We ran r2SCAN meta-GGA on orthorhombic Au3BaLa (space group Cmcm) and found that its bulk modulus is 57 GPa.
When KZn2AcF8 (space group I-4) is calculated with r2SCAN shifted to the HSE06 gap, the refractive index at long wavelengths is 1.47, the electronic permittivity is 2.15, the refractive index at 589 nm is 1.47, the birefringence at long wavelengths is 0.003, the birefringence at 589 nm is 0.004 and the Abbe number is 95.
When orthorhombic Ba3Ca3Cr2N8 (space group P2_12_12_1) is calculated with r2SCAN meta-GGA, the electron density of states mass is 3.0 m_e, the effective density of conduction states at 300 K is 1.3e+20 per cm³, the distance to the next conduction band is 0.00 eV, the hole mass is 6.5 m_e, the hole density of states mass is 7.0 m_e and the effective density of valence states at 300 K is 4.6e+20 per cm³.
We ran r2SCAN meta-GGA on monoclinic Co3Ir2Ni2 (space group C2/m) and found that its mean Bader basin volume (Co) is 10.1 Å³, its mean Bader basin volume (Ni) is 10.2 Å³ and its mean Bader basin volume (Ir) is 16.5 Å³.